Calculated properties

r2SCAN meta-GGA predicts that Mg3ZnSe4 in Pmn21 has a ρ of 3.71 g/cm³, an E_compound − E_competing phases of 10 meV atom⁻¹ and a cohesive energy per atom of 3.40 eV per atom. learned potential, on a structure that it relaxed and DFT didn't gives the (211) surface of Ir₅Sn₇ in I4mm, No. 107 a CO adsorption energy from a machine learning potential (structure relaxed with that potential, not DFT) of -2.16 eV. an independent-particle absorption spectrum (r2SCAN, shifted to HSE06's gap) predicts that Ga₇SbSe₂₀ in Cm, No. 8 (gap: HSE06, wavelength: 589, thickness: 500) has a calculated offset of the absorption edge above Eg of 0.27 eV, an index of refraction at 589 nm of 4.29 and a refractive-index anisotropy at 589 nm of 1.737. r2SCAN meta-GGA predicts that Al₄SiO₈ in C2/m, No. 12 has a G of 119 GPa and an E of 300 GPa. r2SCAN meta-GGA predicts that Ag₈Hg₃MnGe₄O₁₆ in Imm2, No. 44 (remark: the magnetic order is undecided) has a maximum atomic magnetic moment μ_max of 3.21 μB, a Js of 0.10 T, a magnitude of the spin polarisation P at the Fermi energy of 13 % and an energy by which FM order is favored over the best competing order of 1 meV per magnetic atom. r2SCAN meta-GGA gives the (101) surface of CePd2Si2 in I4/mmm a work function of 2.6 eV. r2SCANh predicts that ordered Ga₀.₇₅Al₀.₂₅N in Cm, No. 8 has an E_f of -0.9 eV per atom. r2SCAN meta-GGA predicts that Ti2Mo in I4/mmm (remark: the magnetic order is undecided) has a net magnetic moment μ of 0.3 μ_B/atom.